First-principles data

We ran PBEsol on HSE06 geometries on interstitial N next to interstitial O in 4H-SiC (space group P63mc) (4H polytype, charge 0, spin 1/2, about Cs symmetry, nucleus: C with 4 Si at 1.84 to 1.91 Å, 2.67 Å from the atom with the most spin, mean of 2 alike) (remark: this charge is never the stable one) and found that its A_iso(¹³C) is 12.1 MHz, its ¹³C anisotropic hyperfine parameter b (A∥ = a + 2b) is 2.17 MHz and its Voronoi spin population of the atom is 0.020 electrons.